DFT results

With r2SCAN meta-GGA, we obtain for orthorhombic ZrPdAu2 (Pmmn) a smallest cell that fits diamond(001) within 2% of 38 Å² and a strain at the best simple match to diamond(001) of 4.1 %.
Calculations on tetragonal Th2Al (I4/mcm) with r2SCAN meta-GGA yield a smallest cell that fits diamond(001) within 2% of 152 Å² and a strain at the best simple match to diamond(001) of 11.1 %.